Simulation summary

At the RPBE level, a silicon dangling bond back-bonded to three oxygen atoms near the interface of SiO2 with Si(110) (4.3 Å into the amorphous SiO2 from interface 2, total charge 0, reaction: Si-H + H′2 → Si-H′ + HH′) (remark: one path at one site in one model; the same calculation in HSE06 missed its lab check) shows an initial-state energy relative to the isolated neutral passivated site and gas-phase H2 of 0.54 eV, a ΔETS relative to a lone neutral passivated DB and H2 gas of 2.87 eV and an EFS relative to isolated neutral passivated site + H2(g) of 0.39 eV. According to HSE06 hybrid DFT, a threefold-coordinated N with a dangling bond (bonded to three Ga) near SiO2/Al0.25Ga0.75N interfaces on polar Al0.25Ga0.75N faces (0.9 Å into the Al0.25Ga0.75N from interface 2, the N face, (000-1), of Al0.25Ga0.75N against SiO2, total charge 0, reaction: N-H + H′2 → N-H′ + HH′) (remark: one path at one site in one model; not checked against measurements) has an initial-state energy relative to the isolated neutral passivated site and gas-phase H2 of 0.02 eV, a ΔETS relative to a lone neutral passivated DB and H2 gas of 2.54 eV and an EFS relative to isolated neutral passivated site + H2(g) of 0.02 eV.